First-principles data

Calculations on Mg2ZnO3 (P-3m1) with HSE06@PBE yield a computed band-gap energy of 4.97 eV.

With PBEsol+D3, we obtain for AlGaInN₃(001) surface (P2₁, No. 4) (9.8 Å film) an electron affinity χ of 4.51 eV.

Calculations on β-GaLiO₂ with HSE06@PBE yield a computed band-gap energy of 5.01 eV. When it is measured, the band gap is 5.6 eV (orthorhombic).

Calculations on a neutral O vacancy (site 1 of 2) in Al3GaO6 (R3) (40-atom cell) with PBE yield an average displacement of first-nearest-neighbor atoms away from the defect site of -0.067 angstrom and a largest displacement of a host atom of 0.545 angstrom.

With PBE+D3(BJ), we obtain for a neutral Mo interstitial in 2H-MoS2 (P63/mmc) (24-atom cell, S-rich) an E_form of 5.11 eV.

Calculations on C₂SiTi(112̄0) surface (P3m1, No. 156) (6.5 Å film) with HSE03 yield an electron affinity χ of 3.08 eV.

Calculations on the (11-20) surface of Ga4AlSb5 (R3m) (6.5 Å film) with PBE (remark: doubtful: it includes the strain energy of another functional's geometry) yield an E_surf of 0.51 J/m2.

With PBEsol, we obtain for a neutral oxygen vacancy (site 1 of 3) in HfO₈Ti₃ (Cmmm, No. 65) (24-atom cell) an average displacement of first-nearest-neighbor atoms away from the defect site of 0.377 angstrom and a largest displacement of a host atom of 0.443 angstrom.

With PBE, we obtain for the (001) surface of Li2HOI (Pnma) (13.2 Å film) an E_vac − E_VBM of 5.78 eV.

With HSE06, we obtain for a neutral tellurium-on-selenium antisite in Cd₃Hg₃SSe₂Te₃ (Cm, No. 8) (36-atom cell) a computed max. energy gap near EF of 0.279 eV and a computed E_gap (HOMO-LUMO) of 0.279 eV.

Calculations on Te substituting for I in TlI (Cmcm) (1 in 12) with r2SCAN+rVV10 (remark: doubtful) yield a lattice parameter along the a axis of 4.488 angstrom, a unit-cell parameter c of 5.213 angstrom, an average distance from the impurity site to the 7 nearest atoms of 3.392 angstrom and a relative variation of the volume per atom of -1.341 %.

With HSE06@PBE, we obtain for a 2D slab of γ-In₂S₃ (3 layers) a computed band-gap energy of 1.45 eV. Experimentally, In2S3 (γ, P-3m1) has an optical gap of 1.44 eV (300 K, Sb-doped, absorption).

Calculations on zinc-blende SiGe (F-43m) with PW91 yield a computed band-gap energy of 0.58 eV. In experiments on Si0.5Ge0.5 (alloy, amorphous), the optical gap is 1.43 eV (film, hydrogenated a-Si,Ge:H, about 50 at.% Ge, magnetron sputtered, Tauc plot).

Calculations on zinc-blende ClCu with PBEsol yield a lattice parameter along the a axis of 5.296 angstrom, a D_calc of 4.428 g/cm³, a mean nearest-neighbor separation of 2.293 angstrom and a mean Cl–neighbor distance (4 nearest neighbors) of 2.293 angstrom. In experiments on ClCu (F-43m), a = 5.41 Å (cF8) and the density is 4.14 g/cm³ (nantokite, measured specific gravity).

Calculations on CN₅Nb₂Zr₄ (P2/m, No. 10) (close pair) with LDA (VWN) yield a N(E) within ~0.4 eV of EF of 0.346 states/eV per atom.

With r2SCAN+rVV10, we obtain for a (110) film of InSb (about 9 Å thick, with P for the outermost Sb) an electron affinity χ of 4.27 eV.

With LDA, we obtain for a neutral lanthanum vacancy in Al₂LaO₆Y (R32, No. 155) (40-atom cell, from the pure elements) (remark: doubtful: it includes the strain energy of another functional's geometry) an E_form of 13.64 eV.

Calculations on CN₂NbTa₂(010) surface (Amm2, No. 38) (9.2 Å film) with PBE yield an E_surf of 3.13 J/m2.

With LDA, we obtain for a sheet of rhombohedral Bi2Se3 (R-3m) (2 layers) a cleaving energy of 0.33 J/m2.

Calculations on a (001)-oriented film of NY (about 7 Å thick, with Gd for the outermost Y) with HSE03 yield a maximum spin magnetic moment on a single atom of 6.871 Bohr magnetons.

Calculations on O₃SSr(010) surface (P2₁/m, No. 11) (15.7 Å film) with r2SCAN yield an E_vac − E_VBM of 5.99 eV.

Calculations on Al₄AsP₂Sb (R3m, No. 160) with revPBE yield a hole effective mass mh* harmonically averaged over directions of 0.275 m₀.

Calculations on N₄OSTi₄ (Cm, No. 8) with SevenNet-0 (machine-learned potential) yield a Voigt–Reuss–Hill shear modulus of 19.40 GPa, an E_VRH of 50.49 GPa, a frequency of the highest optical mode at Γ in the computed cell of 747.5 cm⁻¹, a ν_VRH of 0.301, a longitudinal acoustic velocity (polycrystalline average) of 4.890 km/s and a speed of sound (shear waves, polycrystal) of 2.608 km/s.

Calculations on AlInN₂(110) surface (I4̄2d, No. 122) (10.0 Å film) with r2SCAN+D3(BJ) yield an electron affinity χ of 4.13 eV.

Calculations on sulfur-site selenium (site 1 of 2) in S₃Sc₂ (C2/m, No. 12) (1 in 18) with PET-OMat-S (machine-learned potential) yield a substitutional energy of 0.41 eV.

With r2SCAN, we obtain for a neutral native nitrogen interstitial in Hf₂N₂O (I4/mmm, No. 139) (25-atom cell) a computed max. energy gap near EF of 1.222 eV and a computed E_gap (HOMO-LUMO) of 1.222 eV.

Calculations on the (010) surface of Ta2WMo3 (Amm2) (9.2 Å film) with PBEsol yield a work function of 4.72 eV.

Calculations on Mo₃Nb₄TaW₂ (Amm2, No. 38) with PET-OMat-S (machine-learned potential) yield a Voigt–Reuss–Hill shear modulus of 68.69 GPa, an E_VRH of 186.4 GPa, a frequency of the highest optical mode at Γ in the computed cell of 250.2 cm⁻¹, an E_mix (ref. Nb₂WMo₂ and Nb₂WTa₂, both Fmm2) of -28.09 meV per atom, a ν_VRH of 0.356 and a longitudinal acoustic velocity (polycrystalline average) of 5.114 km/s.

Calculations on SnSSe (Cm) with r2SCAN+rVV10 yield a hole effective mass mh* harmonically averaged over directions of 0.446 m₀.

Calculations on BCa₃N₃(110) surface (P4/mmm, No. 123) (12.6 Å film) with PBE0@PBE yield a computed direct gap Eg,dir of 2.416 eV.

With PBEsol, we obtain for CrGe₂S₂Se (Immm, No. 71) a formation energy of -0.25 eV per atom.

Calculations on the (100) surface of SnSi2 (Imma) (4.0 Å film, hydrogen-capped) with PBEsol yield a computed direct gap Eg,dir of 1.326 eV.